We ran DFT (r2SCAN) on CrNiF6 (R-3, rhombohedral) (-1% biaxial strain in the (0001) plane) and found that its volume is 11.2 Å³ per atom. We ran EAM (force field) on Ta2Mo9 (C2/m, monoclinic) (+0.75% shear strain between [001] and [010]) and found that its energy relative to the unstrained cell is 0.304 meV/atom and its shear stress is 0.815 GPa. When PtCoNi2Al4 (Amm2) is calculated with PET-OMat-S (machine-learned potential) (remark: without LO-TO splitting), the top optical phonon is 377 cm⁻¹. When CsKCa2As2 (P4mm, tetragonal) is calculated with hybrid DFT (HSE06), the calculated band gap is 1.86 eV. We ran DFT (LDA) on ZrW2HfC4 (C2/m, monoclinic) (remark: doubtful: it includes the strain energy of another functional's geometry) and found that its energy of formation is -0.53 eV per atom. We ran DFT (r2SCAN) on MnAu3Mg (P21/m) and found that its energy of formation is -0.42 eV per atom. When Ti2CrCN2 (Fmm2, orthorhombic) is calculated with MS-B86bl (remark: doubtful: it includes the strain energy of another functional's geometry), the energy of formation is -1.04 eV per atom. We ran DFT-PBEsol on Co7GeSi6 (P4/mmm, tetragonal) and found that its lattice constant a is 2.719 Å, its lattice constant c is 20.22 Å, its density is 7.263 g/cm³ and its mean distance to the nearest neighbour is 2.384 Å. We ran DFT-PBEsol on Ta5Nb4 (Fmmm, orthorhombic) and found that its elastic Debye temperature is 263.4 K. When a two-dimensional structure of Sn2ZrS6 is calculated with HSEsol, the calculated smallest direct gap is 2.213 eV. We ran RPA@r²SCAN on Mg2PbS3 (P-3m1, trigonal) and found that its energy of formation is -1.39 eV per atom. We ran mBEEF on AgCoCu2Al6 (P3m1) and found that its density of states within about 0.2 eV of the Fermi level is 0.195 states/eV per atom. We ran DFT-PBEsol on CaReF6 (R-3, rhombohedral) (-1.6% uniaxial strain along [0001]) and found that its extinction coefficient at 589 nm is 0.000. We ran SevenNet-0 (machine-learned potential) on Zr5CrN6 (C2/m, monoclinic) (remark: not the ground state; without LO-TO splitting) and found that its top optical phonon is 501 cm⁻¹. We ran DFT (LDA) on SnGeSe3 (P-31m, trigonal) and found that its energy of formation is -0.29 eV per atom. When Pb3YTe4 (Cmmm, orthorhombic) is calculated with HSEsol, the density of states within about 0.2 eV of the Fermi level is 0.430 states/eV per atom.